Calculated properties

r²SCAN ΔSCF on r²SCAN+rVV10 geometries run on SnO2(110) (rutile, clean surface), surface Sn atom (bonded to 5 O, and to N of the adsorbate; 1.3 Å below the adsorbate-free surface's top heavy atom) beside reacted HfCp(NMe2)3 (split into C9H17HfN2 (on O) and C2H6N (on Sn)), adsorbed at a surface density of 0.78 × 10¹⁴ per cm² (remark: its lab check passed, but had no case like this; other products may be lower) finished: core-level Sn 3d5/2 binding-energy shift (relative to the substrate's own line) = -0.24 eV, initial-state part of the Sn 3d5/2 shift (relative to the substrate's own line) = -0.15 eV, final-state (screening) part of the Sn 3d5/2 shift (relative to the substrate's own line) = -0.09 eV
transition-state theory on HSE06//r²SCAN+rVV10 run on single Cl adatom on one-layer WS2 (remark: the same calculation in r2SCAN+rVV10 missed its lab check on barriers; the prefactor is assumed, and may be tenfold off) finished: rate per path of hopping in the easiest direction (25 °C) = 1.6e+08 s⁻¹, rate per path of hopping in the easiest direction (100 °C) = 1.6e+09 s⁻¹, rate per path of hopping in the easiest direction (250 °C) = 2.6e+10 s⁻¹, rate per path of hopping in the easiest direction (400 °C) = 1.3e+11 s⁻¹
rev-vdW-DF2 run on OH-terminated Si(111) (one OH per surface Si atom), band of the antisymmetric Si-C stretch of CH3 bonded to Si (mixed with the rock of CH3 bonded to Si; 2 modes per cell) at the reacting site after the step O-H* + SiMe3(NMe2) → O-SiMe3* + HNMe2, 1.2 nm² per periodic cell (remark: an idealized termination; the product may have lower forms) finished: mean length of the stretching bonds = 1.873 Å
LAK on r²SCAN geometries run on amorphous In-Ga-Zn-O (In:Ga:Zn = 1:3:2), O atom (neighbours Ga at 1.84 Å (which has 4 O), Ga at 1.90 Å (5 O), In at 2.11 Å (5 O); 2.9 Å from the defect) at an O vacancy (charge +2; the missing O was bonded to 2 Ga and 1 Zn; nearest metals Ga at 1.9 Å, Zn at 2.6 Å, Ga at 2.6 Å, Ga at 3.3 Å and Zn at 3.4 Å) (remark: such values missed their lab check; a learned potential made the glass) finished: quadrupole coupling C_Q of ¹⁷O = 6.64 MHz, field-gradient asymmetry η = 0.14